Crystal & System & Method & Remark & Result \\
\hline
AlN (aluminium nitride) & substitutional Be impurity at the Al site adjacent to a N vacancy, charge -1, spin 1/2, about Cs symmetry, nucleus: N with 4 Al at 1.87 to 1.92 Å, 3.66 Å from the atom with the most spin, mean of 2 alike & r2SCAN on HSE06 geometries & the sign means little, as η is near 1 & ¹⁴N NQCC -0.24 MHz \\
GaN (gallium(III) nitride) & substitutional Pb impurity at the Ga site, charge 0, spin 1/2, about C3v symmetry, nucleus: N with 3 Ga at 1.92 Å and 1 Pb at 2.25 Å, with the most spin & r2SCAN on HSE06 geometries & - & ¹⁴N NQCC -0.06 MHz; Voronoi spin population of the atom 0.187 electrons \\